Simulation summary

MACE-MPA-0 (machine-learned potential) gives the barium aluminum niobium oxide Ba2AlNbO6 (Fm-3m, No. 225) (remark: without LO-TO splitting) a highest zone-center phonon of 731 cm⁻¹.

PBEsol predicts that the zirconium palladium aluminum silicide Zr3PdAl3Si2 (P-62m, No. 189) (remark: without LO-TO splitting) has a highest zone-center phonon of 358 cm⁻¹.

vdW-DF2 predicts that intermetallic Nb5Mo (P4/mmm, No. 123) (remark: without LO-TO splitting) has a highest zone-center phonon of 216 cm⁻¹.

PBEsol predicts that intermetallic VAu4 (I4/m, No. 87) (remark: not the ground state; without LO-TO splitting) has a highest zone-center phonon of 194 cm⁻¹.

LDA gives ZnPbSn2P3Sb (P1, No. 1) (remark: without LO-TO splitting) a highest zone-center phonon of 338 cm⁻¹.

PET-OMat-S (machine-learned potential) gives intermetallic Ti3Mo2Pt (P4/mmm, No. 123) (remark: without LO-TO splitting) a highest zone-center phonon of 273 cm⁻¹.

GFN1-xTB (tight binding) predicts that Rh (R-3m, No. 166) (remark: without LO-TO splitting) has a highest zone-center phonon of 177 cm⁻¹.

MACE-MPA-0+D3(BJ) (machine-learned potential) predicts that the yttrium gallium aluminum nitride YGaAl2N4 (Pmm2, No. 25) (+3.6% uniaxial strain along [010]) (remark: without LO-TO splitting) has a highest zone-center phonon of 687 cm⁻¹.